Calculated properties

| Crystal | System | Theory | Remark | ⁷¹Ga quadrupolar coupling constant C_Q [MHz] | EFG tensor asymmetry |
|---|---|---|---|---|---|
| amorphous form of InGaZnO4 | Ga atom (bonded to 5 O at 1.83 to 2.06 Å), non-defective cell, melt-quench realization 3 | DFT-r2SCAN | such values missed their lab check; a learned potential made the glass | -21.3 | 0.62 |